First-principles data

InGaZnO4 quenched into the amorphous state at 3 K ps⁻¹, In atom (with a share of the trapped electrons; neighbours O at 2.22, 2.28, 2.29 and 2.44 Å; nearest metal Zn at 2.57 Å; 2.66 Å from the defect) at interstitial H (charge -1; as a hydroxyl; nearest metals Ga at 2.4 Å, In at 2.4 Å, Zn at 2.4 Å, In at 2.7 Å and Ga at 3.4 Å)
functional: r²SCAN
remark: a learned potential made the glass; metals trap two of the electrons, and in HSE06 such forms are almost never as stable as charge +1; includes a lasting rearrangement of the glass
Δn_s in the atomic sphere relative to the same atom without the defect: 0.22

amorphous Ga2O3, Ga atom (with a share of the trapped electrons; neighbours O at 1.89, 1.95 and 1.96 Å; nearest metal Ga at 2.42 Å; 3.6 Å from the defect) at interstitial H (charge -1; as a hydroxyl; nearest metals Ga at 2.6 Å, Ga at 2.6 Å, Ga at 2.8 Å, Ga at 2.9 Å and Ga at 3.1 Å)
functional: r²SCAN
remark: a learned potential made the glass; metals trap two of the electrons, and in HSE06 such forms are almost never as stable as charge +1; includes a lasting rearrangement of the glass
Δn_s in the atomic sphere relative to the same atom without the defect: 0.11

a-In–Ga–Zn–O with cation ratio In:Ga:Zn = 2:3:1, Zn atom (with a share of the trapped electrons; neighbours O at 2.01, 2.03 and 2.05 Å; nearest metal In at 2.70 Å; 3.5 Å from the defect) at interstitial H (charge -1; as a hydroxyl; nearest metals Ga at 2.3 Å, Ga at 2.4 Å, Ga at 2.5 Å, In at 2.5 Å and In at 2.8 Å)
functional: r²SCAN
remark: a learned potential made the glass; it may ionize in a larger cell; metals trap two of the electrons, and in HSE06 such forms are almost never as stable as charge +1
Δn_s in the atomic sphere relative to the same atom without the defect: 0.07

a-In–Ga–Zn–O with cation ratio In:Ga:Zn = 5:1:3, In atom (with a share of the trapped electrons; neighbours O at 2.06, 2.17, 2.30 and 2.39 Å; nearest metal In at 2.92 Å; 1.68 Å from the defect) at an O vacancy (charge 0; the missing O was bonded to 3 In and 1 Zn; nearest metals In at 1.7 Å, In at 1.8 Å, In at 2.7 Å, Zn at 2.7 Å and In at 3.6 Å)
functional: r²SCAN
remark: a learned potential made the glass
Δn_s in the atomic sphere relative to the same atom without the defect: 0.09

a-In–Ga–Zn–O with cation ratio In:Ga:Zn = 2:1:2, In atom (with a share of the trapped electrons; neighbours O at 2.14, 2.15, 2.20 and 2.34 Å; nearest metal Ga at 2.69 Å; 1.87 Å from the defect) at an O vacancy holding one H (charge -1; as H on metal; the missing O was bonded to 1 In, 1 Ga and 2 Zn; nearest metals Ga at 1.5 Å, In at 1.9 Å, Zn at 2.2 Å, In at 3.0 Å and In at 3.6 Å)
functional: r²SCAN
remark: a learned potential made the glass; metals trap two of the electrons, and in HSE06 such forms are almost never as stable as charge +1
Δn_s in the atomic sphere relative to the same atom without the defect: 0.10

amorphous In-Ga-Zn oxide (In:Ga:Zn = 1:2:1), Zn atom (with a share of the trapped electrons; neighbours O at 1.89, 1.98 and 2.04 Å; nearest metal Ga at 2.38 Å; 3.44 Å from the defect) at an O vacancy holding one H (charge -1; as H on metal; the missing O was bonded to 1 In, 2 Ga and 1 Zn; nearest metals Zn at 1.8 Å, In at 2.2 Å, Ga at 2.4 Å, Ga at 3.1 Å and Zn at 3.4 Å)
functional: r²SCAN
remark: a learned potential made the glass; it may ionize in a larger cell; metals trap two of the electrons, and in HSE06 such forms are almost never as stable as charge +1
Δn_s in the atomic sphere relative to the same atom without the defect: 0.11

amorphous Ga-Zn oxide (Ga:Zn = 5:1), Ga atom (with a share of the trapped electrons; neighbours O at 1.90, 1.95 and 2.02 Å; nearest metal Ga at 2.48 Å; 2.84 Å from the defect) at interstitial H (charge -1; as a hydroxyl; nearest metals Ga at 2.5 Å, Ga at 2.6 Å, Ga at 2.6 Å, Ga at 2.7 Å and Ga at 2.8 Å)
functional: r²SCAN
remark: a learned potential made the glass; metals trap two of the electrons, and in HSE06 such forms are almost never as stable as charge +1
Δn_s in the atomic sphere relative to the same atom without the defect: 0.15

a-In–Ga–Zn–O with cation ratio In:Ga:Zn = 1:1:4, In atom (with a share of the trapped electrons; neighbours O at 2.04, 2.17, 2.28 and 2.33 Å; nearest metal In at 2.77 Å; 4.16 Å from the defect) at interstitial H (charge -1; as a hydroxyl; nearest metals Ga at 2.5 Å, Zn at 2.7 Å, In at 2.8 Å, Ga at 3.4 Å and Zn at 3.6 Å)
functional: r²SCAN
remark: a learned potential made the glass; metals trap two of the electrons, and in HSE06 such forms are almost never as stable as charge +1; includes a lasting rearrangement of the glass
Δn_s in the atomic sphere relative to the same atom without the defect: 0.10

amorphous In-Zn-O with In:Zn = 1:3, In atom (with a share of the trapped electrons; neighbours O at 2.10, 2.17, 2.19 and 2.23 Å; nearest metal In at 2.88 Å; 3.65 Å from the defect) at interstitial H (charge -1; as a hydroxyl; nearest metals Zn at 2.3 Å, Zn at 2.3 Å, Zn at 2.4 Å, Zn at 2.5 Å and Zn at 2.7 Å)
functional: r²SCAN
remark: a learned potential made the glass; it may ionize in a larger cell; metals trap two of the electrons, and in HSE06 such forms are almost never as stable as charge +1; includes a lasting rearrangement of the glass
Δn_s in the atomic sphere relative to the same atom without the defect: 0.10

a-In–Ga–Zn–O with cation ratio In:Ga:Zn = 1:3:2, In atom (with a share of the trapped electrons; neighbours O at 2.12, 2.18, 2.38 and 2.42 Å; nearest metal Ga at 2.64 Å; 2.2 Å from the defect) at an O vacancy holding one H (charge -1; as H on metal; the missing O was bonded to 1 In and 3 Ga; nearest metals Ga at 1.8 Å, Ga at 2.2 Å, In at 2.2 Å, Ga at 2.4 Å and Ga at 3.0 Å)
functional: r²SCAN
remark: a learned potential made the glass; metals trap two of the electrons, and in HSE06 such forms are almost never as stable as charge +1; includes a lasting rearrangement of the glass
Δn_s in the atomic sphere relative to the same atom without the defect: 0.15

a-In–Ga–Zn–O with cation ratio In:Ga:Zn = 2:1:1, In atom (with a share of the trapped electrons; neighbours O at 2.04, 2.08, 2.20 and 2.22 Å; nearest metal Zn at 2.64 Å; 2.11 Å from the defect) at an O vacancy (charge 0; the missing O was bonded to 3 In and 1 Zn; nearest metals Zn at 1.7 Å, In at 2.1 Å, In at 2.1 Å, In at 2.6 Å and In at 3.5 Å)
functional: r²SCAN
remark: a learned potential made the glass
Δn_s in the atomic sphere relative to the same atom without the defect: 0.06

a-In–Ga–Zn–O with cation ratio In:Ga:Zn = 1:1:2, In atom (with a share of the trapped electrons; neighbours O at 2.08, 2.31, 2.38 and 2.38 Å; nearest metal Zn at 2.53 Å; 2.63 Å from the defect) at an O vacancy (charge 0; the missing O was bonded to 2 In and 2 Zn; nearest metals Zn at 1.7 Å, In at 2.2 Å, In at 2.6 Å, Zn at 3.0 Å and Ga at 3.1 Å)
functional: r²SCAN
remark: a learned potential made the glass
Δn_s in the atomic sphere relative to the same atom without the defect: 0.20